When surface decomposition of Ir(CH2CHCHCH)* to Ir* + CH2CHCHCH* over Ir(100) is calculated with harmonic transition-state theory on rev-vdW-DF2 (remark: this method missed its lab check on barriers), the 200 °C forward rate constant, log10(k/s⁻¹) is 5.4, the 300 °C forward rate constant, log10(k/s⁻¹) is 6.8, the 400 °C forward rate constant, log10(k/s⁻¹) is 7.7 and the log10 of the reverse rate constant in s⁻¹ at 300 °C, per site at unit coverages is 5.3. When the reaction Ru(C2H5)(Cp)* → Ru(Cp)* + C2H5* on Ru(10-11) is calculated with harmonic transition-state theory on optB88-vdW//rev-vdW-DF2 (remark: the same calculation in rev-vdW-DF2 missed its lab check on barriers; an adsorbate's ring lies on the surface, and has nearly left its metal; the barrier may be too low, as DFT didn't follow the whole path; the barrier may be far too high, as the path may not begin at the reactant's lowest pose), the 200 °C forward rate constant, log10(k/s⁻¹) is 6.4, the 300 °C forward rate constant, log10(k/s⁻¹) is 7.5 and the 400 °C forward rate constant, log10(k/s⁻¹) is 8.2. We ran harmonic transition-state theory on r2SCAN+rVV10//rev-vdW-DF2 on the surface reaction CH3C(O)2CHC(CH3)O(ads) → acac(ads) + O(ads) on Rh(100) (acac: acetylacetonate) (remark: the same calculation in rev-vdW-DF2 missed its lab check on barriers) and found that its 200 °C forward rate constant, log10(k/s⁻¹) is 9.5, its 300 °C forward rate constant, log10(k/s⁻¹) is 10.1, its 400 °C forward rate constant, log10(k/s⁻¹) is 10.5 and its log10 of the reverse rate constant in s⁻¹ at 300 °C, per site at unit coverages is 3.6.